Computed values

crystal & symmetry & system & method & result \\
\hline
Cd2OTe & No. 122 & (001) in-plane biaxial strain of -1.5% & DFT-PBEsol & lowest Γ-point phonon frequency excluding acoustic modes (imaginary reported as negative) 37.42 cm^-1 \\
Sn5SSe2Te2 & No. 160 & - & DFT (r2SCAN) & lowest Γ-point phonon frequency excluding acoustic modes (imaginary reported as negative) 26.09 cm^-1 \\
TiBaN2 & No. 122 & - & DFT-PBEsol & lowest Γ-point phonon frequency excluding acoustic modes (imaginary reported as negative) 83.77 cm^-1; mean electronic dielectric constant ε∞ 7.812; isotropically averaged refractive index n(λ → ∞) 2.795 \\
Ca6PtO8 & Fm-3m & - & PET-OMat-S (machine-learned potential) & lowest Γ-point phonon frequency excluding acoustic modes (imaginary reported as negative) 135.3 cm^-1; average lattice thermal conductivity at 300 K 9.755 W/(m K); isotropic average of the lattice thermal conductivity tensor at 300 K in the absence of isotopic disorder 9.860 W/(m K) \\
Hf2B3C & No. 44 & constrained to the Y2B3C lattice & DFT-PBEsol & lowest Γ-point phonon frequency excluding acoustic modes (imaginary reported as negative) 67.36 cm^-1 \\
Ca3SnTe4 & I-42m & - & DFT (r2SCAN) & lowest Γ-point phonon frequency excluding acoustic modes (imaginary reported as negative) 32.09 cm^-1 \\
NaCs3Te & No. 221 & - & SOGGA & lowest Γ-point phonon frequency excluding acoustic modes (imaginary reported as negative) 13.69 cm^-1 \\
TeO3 & No. 52 & - & DFT-PBEsol & lowest Γ-point phonon frequency excluding acoustic modes (imaginary reported as negative) 48.01 cm^-1; average lattice thermal conductivity at 300 K 17.75 W/(m K); isotropic average of the lattice thermal conductivity tensor at 300 K in the absence of isotopic disorder 18.13 W/(m K) \\